Calculated properties

## HfSn2SiO8 (Immm), (001) surface, 10.0 Å film
HSE03 results
remark: doubtful: it includes the strain energy of another functional's geometry
surface energy: 1.10 J m-2

## hafnium zirconium titanium nitride HfZr$_{2}$Ti$_{2}$N$_{5}$ (#71), (0 1 0) surface, 8.9 Å film
WC results
remark: doubtful: it includes the strain energy of another functional's geometry
surface energy: 1.58 J m-2

## Ti2TaW2Mo4 (C2/m), (001) surface, 13.4 Å film
EAM (force field) results
surface energy: 1.72 J m-2

## V3Cr5 (P4/mmm), (110) surface, 8.1 Å film
r²SCAN+rVV10 results
surface energy: 3.61 J m-2

## lanthanum rhodium nickel silicide LaRhNiSi$_{2}$ (#119), (1 0 0) surface, 6.1 Å film
DFT-r2SCAN results
surface energy: 1.50 J m-2

## Sr-Ca-Ag compound SrCaAg (#12), (1 1 0) surface, 8.1 Å film
DFT-PBEsol results
surface energy: 0.64 J m-2

## Nb5Se4 (I4/m), (001) surface, 6.8 Å film
DFT-PBEsol results
surface energy: 1.51 J m-2

## Fe-Pt-Ni compound Fe$_{4}$Pt$_{3}$Ni (#123), (1 1 0) surface, 7.5 Å film
EAM (force field) results
surface energy: 2.47 J m-2